Simulation summary

Q: What does optB88-vdW give for Cr3Si-type Nb$_3$Sb (+2% biaxial (111) strain at constant perpendicular cell length)?
A: The density of electronic states g(E) within roughly 0.2 eV on either side of the Fermi level is 0.659 states/eV per atom.

Task: estimate the LDA result for Ga$_2$Na$_2$Se$_3$Te [P3m1, No. 156].
Answer: density of electronic states g(E) within roughly 0.4 eV on either side of the Fermi level 0.605 states/eV per atom

Task: estimate the GLLB-SC result for ZrSn$_2$S$_5$Se [P3m1, No. 156] (cell parameters taken from Sn$_2$PtS$_5$Se).
Answer: conduction-band effective mass 0.62 m_0

Q: What does LDA give for Ge$_2$SbAsTe$_5$ [P3m1, No. 156] (remark: doubtful: it includes the strain energy of another functional's geometry)?
A: The formation enthalpy is -0.08 eV per atom.

Q: What does optB86b-vdW give for CuAl [Pm$\bar{3}$m, No. 221]?
A: The density of electronic states g(E) within roughly 0.2 eV on either side of the Fermi level is 0.335 states/eV per atom.

Q: What does PW91 give for Ti4Si3Ge [P2/m] (-1.2% biaxial strain in the (001) plane)?
A: The density of electronic states g(E) within roughly 0.2 eV on either side of the Fermi level is 0.534 states/eV per atom.

Task: estimate the r2SCAN result for NbCu$_2$N$_2$Br [P$\bar{6}$m2, No. 187] (+4.5% (10$\bar{1}$0) biaxial strain).
Answer: calculated energy gap 0.00 eV

Task: estimate the MS2 result for Ga$_3$PAs$_2$ [P3m1, No. 156].
Answer: calculated lowest direct band-gap energy E$_{dir}$ 1.331 eV